Simulation summary

crystal & symmetry & system & functional & remark & result \\
\hline
antipolar orthorhombic (Pbca) Hf0.5Zr0.5O2 with Nb on 6.25% of the cation sites and N on 3.12% of the anion sites & - & stress-free, one quasi-random Hf15Zr15Nb2O62N2 cell & HSE06 on r2SCAN+rVV10 geometries & not checked against measurements & calculated band gap (counting any defect levels) 4.50 eV \\
(010) 180° domain wall in orthorhombic Pca21 ZrO$_2$ & - & half-unit-cell shift of the polar layers, tetragonal pattern preserved, -1% biaxial strain transverse to the polar axis & HSE06 on r2SCAN+rVV10 geometries & not checked against measurements & calculated band gap (of a single domain, on the supercell's k-mesh) 5.53 eV; calculated band gap (with the walls, on the supercell's k-mesh) 5.48 eV; E$_{VBM}$ − E$_{VBM}$(single domain) 0.06 eV; CBM relative to the single-domain CBM 0.02 eV \\
Ba-doped m-HfO$_2$ (P21/c), 3.12 cat% Ba, with 1.56% compensating O vacancies & - & epitaxially strained to the (111) plane of the polar phase at -1% biaxial strain, in its own lowest-energy orientation, single Hf$_{31}$BaO$_{63}$ SQS & HSE06 on r2SCAN+rVV10 geometries & not checked against measurements & calculated band gap (counting any defect levels) 5.64 eV \\
wz-Al$_{0.67}$Sc$_{0.33}$N with a cation-site B concentration of 16.7% & - & (0001) film, +3% biaxial strain, one Al$_{24}$Sc$_{16}$B$_8$N$_{48}$ SQS & HSE06 on r2SCAN+rVV10 geometries & this method missed its lab check & calculated band gap (counting any defect levels) 3.14 eV \\
indium- and tantalum-codoped Hf$_{0.5}$Zr$_{0.5}$O$_2$, space group Pbcn (No. 60), cation-site fractions 6.25% In and 6.25% Ta & - & zero pressure, one Hf$_{14}$Zr$_{14}$In$_2$Ta$_2$O$_{64}$ SQS & DFT (PBEsol) & not checked against measurements & calculated band gap (counting any defect levels) 4.15 eV \\
monoclinic (P21/c) ZrO2 with Al on 6.25% of the cation sites and compensating vacancies on 1.56% of the O sites & - & clamped to the polar phase's (111) plane at +3% biaxial strain, in its own lowest orientation, one quasi-random Zr30Al2O63 cell & DFT (PBEsol) & not checked against measurements & calculated band gap (counting any defect levels) 3.75 eV \\
non-polar orthorhombic (Pbcn) HfO2 with Lu on 6.25% of the cation sites and Nb on 6.25% of the cation sites & - & stress-free, one quasi-random Hf28Lu2Nb2O64 cell & DFT-LDA & not checked against measurements & calculated band gap (counting any defect levels) 3.62 eV \\
Sc-doped, O-deficient Pca2_1 Hf$_{0.5}$Zr$_{0.5}$O$_2$ with Sc on 6.25% of cation sites and O vacancies on 1.56% (charge-compensating) plus 3.12% (uncompensated) of the O sites & - & fully relaxed, one Hf$_{15}$Zr$_{15}$Sc$_2$O$_{61}$ SQS, lowest unconstrained polarization switching pathway found for 32 f.u. & HSE06 on r2SCAN+rVV10 geometries & - & calculated band gap (at the transition state) 2.14 eV \\
Pca2₁ HfO$_2$ with an uncompensated oxygen-vacancy concentration of 3.12% of the O sublattice & - & zero stress, Hf$_{32}$O$_{62}$ supercell, homogeneous switching via Pbcm with O atoms crossing the cation planes & HSE06 on r2SCAN+rVV10 geometries & - & calculated band gap (at the transition state) 2.64 eV \\
polar Pca2₁ Hf$_{0.5}$Zr$_{0.5}$O$_2$ containing Eu on 6.25% of cation sites together with compensating O-site vacancies on 1.56% of O sites & - & zero pressure, one Hf$_{15}$Zr$_{15}$Eu$_2$O$_{63}$ SQS & hybrid DFT (HSE06) & not checked against measurements; 4f levels left out & calculated band gap (counting any defect levels) 4.94 eV \\
polar Pca2₁ HfO$_2$ containing Sr on 3.12% of cation sites together with compensating O-site vacancies on 1.56% of O sites & - & (111) film, ε$_{xx}$ = ε$_{yy}$ = 0%, single SQS cell (Hf$_{31}$SrO$_{63}$), lowest unconstrained switching pathway found, 32 f.u. switched & HSE06 on r2SCAN+rVV10 geometries & - & calculated band gap (at the transition state) 5.41 eV \\
zinc blende Al0.75Sc0.25N with P on 8.33% of the anion sites & - & zero pressure, one Al$_{36}$Sc$_{12}$P$_4$N$_{44}$ SQS & DFT (PBEsol) & the same calculation in HSE06 missed its lab check & calculated band gap (counting any defect levels) 1.73 eV \\
zinc blende GaN doped with 16.7% Er on the cation sites & - & zero pressure, one Ga$_{40}$Er$_8$N$_{48}$ SQS & DFT (PBEsol) & the same calculation in HSE06 missed its lab check; 4f levels left out & calculated band gap (counting any defect levels) 1.82 eV \\
(Ga, H) co-doped anatase TiO$_2$ (1 Ga_Ti + 1 H_i in 16 f.u.) & - & lowest-energy configuration found, zero stress, space group P1 & r2SCAN+rVV10 & not checked against measurements & calculated band gap 2.55 eV \\
tetragonal polymorph of Hf$_{0.5}$Zr$_{0.5}$O$_2$ (P42/nmc) with 6.25% of its cation sites taken by Ga and 6.25% by Ta & - & zero pressure, one Hf$_{14}$Zr$_{14}$Ga$_2$Ta$_2$O$_{64}$ SQS & HSE06 on r2SCAN+rVV10 geometries & not checked against measurements & calculated band gap (counting any defect levels) 5.41 eV \\
polar Pca2₁ Hf$_{0.5}$Zr$_{0.5}$O$_2$ containing Pb on 6.25% of cation sites together with compensating O-site vacancies on 3.12% of O sites & - & fully relaxed, one Hf$_{15}$Zr$_{15}$Pb$_2$O$_{62}$ SQS, lowest unconstrained polarization switching pathway found for 32 f.u. & HSE06 on r2SCAN+rVV10 geometries & - & calculated band gap (at the transition state) 4.16 eV \\
WOCl$_3$ & P4$_2$/mnm, No. 136 & - & optB88-vdW//rev-vdW-DF2 & has imaginary modes; on a k-mesh that can miss the band edges & calculated band gap 0.23 eV \\
polar orthorhombic (Pca21) ZrO2 with Ti on 6.25% of the cation sites & - & (111) film at -1% biaxial strain, one quasi-random Zr30Ti2O64 cell, uniform polarization reversal with oxygen crossing the cation planes, through Pbcm & HSE06 on r2SCAN+rVV10 geometries & - & calculated band gap (at the transition state) 4.80 eV \\
NaCl-type AlN with Lu substituting 16.7% of the cations & - & zero pressure, one Al$_{40}$Lu$_8$N$_{48}$ SQS & DFT-LDA & the same calculation in HSE06 missed its lab check & calculated band gap (counting any defect levels) 1.75 eV \\
wz-Al$_{0.75}$Sc$_{0.25}$N with a cation-site Y concentration of 8.33% & - & (0001)-oriented film at 0% epitaxial strain, biaxial, one Al$_{32}$Sc$_{12}$Y$_4$N$_{48}$ special quasirandom structure, uniform switching through the hexagonal layered (h-BN-type) phase & HSE06 on r2SCAN+rVV10 geometries & - & calculated band gap (at the transition state) 2.56 eV \\
rock salt GaN with Gd on 8.33% of the cation sites & - & stress-free, one quasi-random Ga44Gd4N48 cell & DFT-LDA & the same calculation in HSE06 missed its lab check; 4f levels left out & calculated band gap (counting any defect levels) 0.65 eV \\
tetragonal (P42/nmc) HfO2 with Al on 3.12% of the cation sites, Sc on 3.12% of the cation sites and compensating vacancies on 1.56% of the O sites & - & stress-free, one quasi-random Hf30AlScO63 cell & HSE06 on r2SCAN+rVV10 geometries & not checked against measurements; the tetragonal cell is distorted, and is tetragonal only on average & calculated band gap (counting any defect levels) 5.97 eV \\
wurtzite Al0.75Sc0.25N with La on 8.33% of the cation sites & - & (0001) film at +1% biaxial strain, one quasi-random Al32Sc12La4N48 cell, lowest unconstrained path found for polarization reversal in 48 formula units & HSE06 on r2SCAN+rVV10 geometries & - & calculated band gap (at the transition state) 3.54 eV \\
polar orthorhombic ZrO$_2$ (space group 29) with a cation-site C fraction of 3.12% & - & σ = 0, Zr$_{31}$CO$_{64}$ SQS (one configuration), homogeneous P reversal through Pbcm, O anions traversing the metal planes & HSE06 on r2SCAN+rVV10 geometries & - & calculated band gap (at the transition state) 4.96 eV \\